HSE06 hybrid DFT run on ScZrRh2 (Fm-3m), Nb substituting for Zr, 1 in 8 finished: substitution energy = 1.54 eV
HSE06 hybrid DFT run on FeAsO4 (P-1), Mn substituting for Fe, 1 in 10 finished: substitution energy = -0.07 eV
r2SCAN+D3(BJ)-ATM run on Rh7Ga (Fm-3m), Al incorporated on the Ga sublattice, 1 out of 4 finished: substitution energy = -0.83 eV
r2SCAN+D3(BJ)-ATM run on BaBi2F12 (P-1), Cl incorporated on the F sublattice (site 4 of 6), 1 out of 24 finished: substitution energy = 1.71 eV
r2SCAN meta-GGA run on LiBa2RuO6 (R-3m), Ca incorporated on the Li sublattice, 1 out of 4 finished: substitution energy = -2.57 eV
GGA-PBEsol run on wurtz-stannite Ag2CdSiS4, Bi incorporated on the S sublattice (site 1 of 3), 1 out of 16 finished: substitution energy = 2.46 eV
r2SCAN+SOC run on LaPt4Zn (Cmmm), Mg substituting for Zn, 1 in 6 (remark: doubtful: it includes the strain energy of another functional's geometry) finished: substitution energy = -0.28 eV
DFT-LDA run on LaAgOSe (P4/nmm), Ca incorporated on the Ag sublattice, 1 out of 8 (remark: doubtful: it includes the strain energy of another functional's geometry) finished: substitution energy = -1.33 eV
vdW-DF2 run on SrCdSbBr (R-3m), As incorporated on the Sb sublattice, 1 out of 8 (remark: doubtful: it includes the strain energy of another functional's geometry) finished: substitution energy = -0.18 eV
optPBE-vdW run on TaIr2Cu (P4/mmm), Mo incorporated on the Ta sublattice, 1 out of 8 (remark: doubtful: it includes the strain energy of another functional's geometry) finished: substitution energy = 2.01 eV
GGA-PBEsol run on Mg3Nb6O11 (P-3m1), vanadium incorporated on the Mg sublattice (4-fold site), 1 out of 6 finished: substitution energy = 2.56 eV
r2SCAN+rVV10 run on wolframite indium orthoniobate, Li incorporated on the In sublattice, 1 out of 8 finished: substitution energy = 4.39 eV
HSE06 hybrid DFT run on Nb2AlC MAX phase (P6_3/mmc), Au incorporated on the Al sublattice, 1 out of 8 (remark: doubtful) finished: substitution energy = 0.84 eV
MACE-MPA-0 (machine-learned potential) run on distrontium stannate (Cmce), Bi incorporated on the Sn sublattice, 1 out of 4 finished: substitution energy = 2.30 eV
r2SCAN meta-GGA run on CdHg3STe3 (Amm2), Sb incorporated on the S sublattice, 1 out of 4 finished: substitution energy = 1.11 eV
optB88-vdW run on chromium difluoride dioxide (P2_1/c), Nb incorporated on the Cr sublattice, 1 out of 8 (remark: doubtful: it includes the strain energy of another functional's geometry) finished: substitution energy = -0.93 eV
GGA-PBEsol run on Hg6SeTe5 (P2), I incorporated on the Te sublattice (site 1 of 3), 1 out of 10 finished: substitution energy = -0.07 eV
GGA-PBEsol run on rutile GeO2 (P42/mnm), Rh substituting for Ge, 1 in 16 (remark: doubtful: it includes the strain energy of another functional's geometry) finished: substitution energy = 2.70 eV
DFT-LDA run on Co3Sn7 (Im-3m), Cd substituting for Sn (7-fold site), 1 in 28 (remark: doubtful: it includes the strain energy of another functional's geometry) finished: substitution energy = 0.02 eV
r2SCAN+SOC run on Cu2Al2Se3Te (C2), P substituting for Se (site 2 of 2), 1 in 12 (remark: doubtful: it includes the strain energy of another functional's geometry) finished: substitution energy = 1.17 eV
optPBE-vdW run on HfTiNi2Cu2In2 (P-4m2), Tl incorporated on the In sublattice (site 1 of 2), 1 out of 8 (remark: doubtful: it includes the strain energy of another functional's geometry) finished: substitution energy = 0.90 eV
PET-OMAD-S (machine-learned potential) run on HfW2MoSi8 (Fmmm), As incorporated on the Si sublattice (next to 1 Mo, 5 Si and 4 W), 1 out of 16 finished: substitution energy = 0.78 eV
r2SCAN+SOC run on V2RhGa (I4/mmm), In substituting for Ga, 1 in 8 finished: substitution energy = 1.28 eV
vdW-DF2 run on YRu4P2 (P4_2/mnm), Fe incorporated on the Ru sublattice, 1 out of 16 (remark: doubtful: it includes the strain energy of another functional's geometry) finished: substitution energy = -0.06 eV
r2SCAN meta-GGA run on iodine chloride (Cm), Br incorporated on the Cl sublattice (2-fold site), 1 out of 16 (remark: doubtful: it includes the strain energy of another functional's geometry) finished: substitution energy = 0.08 eV
HSE06 hybrid DFT run on r-TiAl2, Pd incorporated on the Ti sublattice, 1 out of 8 finished: substitution energy = -0.11 eV
DFT-LDA run on cadmium diarsenide (I4_122), Mn incorporated on the Cd sublattice, 1 out of 16 (remark: doubtful: it includes the strain energy of another functional's geometry) finished: substitution energy = 1.42 eV
HSE06 hybrid DFT run on Hf3Ni4As4 (P1), Si incorporated on the As sublattice (site 1 of 4), 1 out of 12 finished: substitution energy = 0.66 eV
optB86b-vdW run on LaPt4Al3 (R-3m), Sn incorporated on the Al sublattice (8-fold site), 1 out of 21 (remark: doubtful: it includes the strain energy of another functional's geometry) finished: substitution energy = 2.27 eV
vdW-DF3-opt1 run on YIrBi (P31m), Sc incorporated on the Y sublattice, 1 out of 9 (remark: doubtful: it includes the strain energy of another functional's geometry) finished: substitution energy = 0.34 eV
DFT-LDA run on TiNbWAl5 (P4/mmm), Ge incorporated on the Al sublattice (next to 6 Al, 2 Nb, 2 Ti and 2 W), 1 out of 20 (remark: doubtful: it includes the strain energy of another functional's geometry) finished: substitution energy = 0.42 eV
HSE06 hybrid DFT run on indium(II) sulfide (Pnnm), Hf incorporated on the In sublattice, 1 out of 16 (remark: doubtful: it relaxed to a cell whose proportions differ from the given one's by over 8%) finished: substitution energy = -0.17 eV